AlAsSiS in P3m1, 2D sheet, 1 layer | HSEsol | electron effective mass: 0.62 m_0
ordered Hg0.25Mg0.75Te in Pmm2 | DFT-HSE06 | electron effective mass: 0.17 m_0
CdAt2 in C2/m | r2SCAN+rVV10 | electron effective mass: 0.14 m_0
ordered KAlSe0.5S1.5 in P1 | DFT-PBEsol | electron effective mass: 0.31 m_0
CdZn2SSe2 in I-4m2 | SCAN+rVV10 | electron effective mass: 0.12 m_0
H3OBr in R3m, 2D sheet, 1 layer | r2SCAN+rVV10 | electron effective mass: 0.52 m_0
Ag2Cu2Ac4O4SeS3 in Fmm2 | DFT-PBEsol | electron effective mass: 0.27 m_0
ordered BiSbS0.5Te2.5 in P2/m, 2D sheet, 2 layers | r2SCAN+rVV10 | electron effective mass: 0.11 m_0
Si11Ge in C2 | GAM (remark: doubtful) | electron effective mass: 0.23 m_0
CaP4 in P2_1/c | DFT (LDA) | electron effective mass: 0.69 m_0
CuAuK4As2 in C2/m | DFT-PBEsol | electron effective mass: 0.36 m_0
Al2Mg2S3Te2 in P-3m1 | rev-vdW-DF2 | electron effective mass: 0.34 m_0